Computed values

At the r2SCAN meta-GGA level, Ba4CaSb3O12 (Im-3m) shows a ΔR between polarizations at 555 nm of 0 points.
At the r2SCAN meta-GGA level, Sc19Zr8N26 (Fm-3m) shows a ΔR between polarizations at 555 nm of 0 points.
At the r2SCAN meta-GGA level, Ca6Ta7N14 (P-1) shows a ΔR between polarizations at 555 nm of 9 points.
At the r2SCAN meta-GGA level, Y3N2S (P-3m1) shows a ΔR between polarizations at 555 nm of 11 points.
At the r2SCAN+rVV10 level, LiHf4Te8 (C2/m) shows a ΔR between polarizations at 555 nm of 16 points.
At the r2SCAN meta-GGA level, W3O7N (Amm2) shows a ΔR between polarizations at 555 nm of 8 points.
At the r2SCAN meta-GGA level, ordered Sc0.5Al9.5N9 (P3m1) shows a ΔR between polarizations at 555 nm of 10 points.
According to r2SCAN meta-GGA, Cu24MgAl7S32 (Cmm2) has a ΔR between polarizations at 555 nm of 2 points.
According to r2SCAN meta-GGA, CaLu3CO3 (Pmmm) has a ΔR between polarizations at 555 nm of 11 points.
According to r2SCAN meta-GGA, Ti10O13N3 (Cm) has a ΔR between polarizations at 555 nm of 10 points.
According to r2SCAN meta-GGA, Ac4AsS3 (C2/m) has a ΔR between polarizations at 555 nm of 1 points.
According to r2SCAN meta-GGA, Ba2GaBi2P2 (Cccm) has a ΔR between polarizations at 555 nm of 14 points.
According to r2SCAN meta-GGA, Y2Sc3S6 (C2/m) has a ΔR between polarizations at 555 nm of 1 points.
At the r2SCAN meta-GGA level, MgZr3CN3 (Pm-3m) shows a ΔR between polarizations at 555 nm of 0 points.
According to r2SCAN meta-GGA, Mg15Ti2O14NF4 (Pm) has a ΔR between polarizations at 555 nm of 15 points.
At the r2SCAN meta-GGA level, MoO2F (P4/mmm) shows a ΔR between polarizations at 555 nm of 47 points.
At the r2SCAN meta-GGA level, Ba4PbBi2SnO12 (R3) shows a ΔR between polarizations at 555 nm of 2 points.
At the r2SCAN+rVV10 level, Sr2LaY2Se4I2 (I4mm) shows a ΔR between polarizations at 555 nm of 4 points.
According to r2SCAN meta-GGA, Na2As (I4/mcm) has a ΔR between polarizations at 555 nm of 67 points.
At the r2SCAN+rVV10 level, In3SeS3 (R3m) shows a ΔR between polarizations at 555 nm of 4 points.
At the GGA-PBEsol level, CaHfZrN3 (P3m1) (wavelength: 555, thickness: 200) shows a ΔR between polarizations at 555 nm of 7 points.
At the r2SCAN meta-GGA level, Ca2Th4P5 (R-3m) shows a ΔR between polarizations at 555 nm of 1 points.
According to r2SCAN+rVV10, K3BaBi4O12 (Im-3m) has a ΔR between polarizations at 555 nm of 0 points.
At the r2SCAN meta-GGA level, KMgSbTe (P4/nmm) shows a ΔR between polarizations at 555 nm of 63 points.